First-principles data

B2CdO6Ti [R-3] by SevenNet-0 (machine-learned potential) -> E_form -2.40 eV/atom
Hg3PbS4 [I-42m] by DFT-PBEsol -> elastic stiffness constant C13 49.17 GPa, elastic stiffness constant C33 61.05 GPa, elastic stiffness constant C44 4.11 GPa, Poisson's ratio (Voigt–Reuss–Hill average) 0.447, aggregate compressional wave velocity VP 2.938 km s⁻¹, shear sound speed (polycrystalline) 0.910 km s⁻¹
TiAl5 [R-3c] by r²SCAN+SOC (remark: doubtful: it includes the strain energy of another functional's geometry) -> E_form -0.22 eV/atom
Au5Pt [Cmmm], (100) in-plane biaxial strain of -3.6% by EAM (force field) -> frequency of the lowest Γ-point optical mode (negative values denote imaginary frequencies) 59.70 cm-1
HfN2Zn [P3m1], +1.5% [0001] uniaxial strain by DFT-PBEsol -> calculated energy band gap 2.21 eV
ordered GaTe0.25Se0.25S0.5 [R3m] by PET-MAD-S 1.6+D3(BJ) (machine-learned potential) -> K0 33 GPa
Ba2In3Mg [Cm], +1.5% biaxial strain parallel to (001), zero out-of-plane strain by HISS -> density of states within about 0.2 eV of the Fermi energy 0.411 states/eV per atom, strain energy 3.752 meV atom⁻¹, average of the two in-plane principal stresses (tension taken as positive) 1.153 GPa
AlC4HfZr2 [Pmmm] by DFT-PBEsol -> K0 218 GPa
GaHf2Zr3 [P4/mmm] by PET-OMat-S (machine-learned potential) -> E_form -0.14 eV/atom
Ba2Rh4Ge2AsP [Amm2] by DFT (LDA) (remark: doubtful: it includes the strain energy of another functional's geometry) -> E_form -0.84 eV/atom
LiCu2PSe4 [I-42m] by hybrid DFT (HSE06) -> calculated energy band gap 2.06 eV
AsAu5Mg [P4/mmm] by DFT (LDA) (remark: doubtful) -> density of states within about 0.2 eV of the Fermi energy 0.318 states/eV per atom